Computed values

## O–O bond cleavage (O2* → 2 O*) on Ir(111) at a Cp precoverage of 1.2 per nm², slab area 1.61 × 10⁻¹⁴ cm² per cell
harmonic transition-state theory on r2SCAN+rVV10//rev-vdW-DF2 results
remark: the same calculation in rev-vdW-DF2 missed its lab check on clean surfaces' barriers; any barrier to entering the layer is left out
log10(s_r) at 300 °C, with s_r the reactive sticking coefficient without blocking by the layer: 0.0

## elementary step Si2H6* → SiH3SiH2* + H* on Br-covered Mo(110) with 3.6 preadsorbed Br atoms per nm², slab area 1.12 × 10⁻¹⁴ cm² per cell
harmonic transition-state theory on RPBE//rev-vdW-DF2 results
remark: may be too fast, as any rise to the separated fragments isn't counted; a reactant or product has no intact minimum; further bonds break past the saddle
log10(s_r) at 300 °C, with s_r the reactive sticking coefficient without blocking by the layer: 0.0

## surface reaction RuO4_ads → RuO3_ads + O_ads on Ru(0001) with 5.9 × 10¹⁴ cm⁻² of preadsorbed CO, slab area 1.02 × 10⁻¹⁴ cm² per cell
harmonic transition-state theory on optB88-vdW//rev-vdW-DF2 results
remark: the same calculation in rev-vdW-DF2 missed its lab check on clean surfaces' barriers; may be too fast, as any rise to the separated fragments isn't counted
log10(s_r) at 300 °C, with s_r the reactive sticking coefficient without blocking by the layer: 0.0

## CH3CH2OH(ads) → CH3CHOH(ads) + H(ads) on Rh(111) with 1.3 nm⁻² of preadsorbed hexafluoroacetylacetonate, 1.57 nm² cell, hfac: hexafluoroacetylacetonate
harmonic transition-state theory on rev-vdW-DF2 results
remark: this method missed its lab check on clean surfaces' barriers; any barrier to entering the layer is left out
log10(s_r) at 300 °C, with s_r the reactive sticking coefficient without blocking by the layer: -0.3

## reaction Ni(iPr-dad)2* → Ni(CH3CH(CH3)NCHCHNC(CH3)CH3)(iPr-dad)* + H* on Ni/Si-terminated NiSi(111) precovered with 2.6 H per nm², 1.54 nm² cell, iPr-dad: 1,4-diisopropyl-1,4-diazabutadiene
harmonic transition-state theory on optB88-vdW//rev-vdW-DF2 results
remark: the same calculation in rev-vdW-DF2 missed its lab check on clean surfaces' barriers; any barrier to entering the layer is left out; may be too fast, as any rise to the separated fragments isn't counted
log10(s_r) at 300 °C, with s_r the reactive sticking coefficient without blocking by the layer: 0.0